r2SCAN+rVV10 gives hexagonal La10Si8O3(10-10) deposited on hexagonal Cr2AlC(0001) a work of separation W_sep of 3.23 J m⁻², a minimum distance across the interface d_min of 2.27 Å and a Φ(La10Si8O3) − Φ(Cr2AlC) of -1.77 eV.
r2SCAN+rVV10 with HSE06 band edges predicts that monoclinic HfZrO4(10-2) [ferroelectric hafnia (210)] on top of α-BiTaO4(010) has a valence-band offset (HfZrO4 minus BiTaO4) of -0.274 eV and a conduction-band offset (HfZrO4 minus BiTaO4) of 1.23 eV.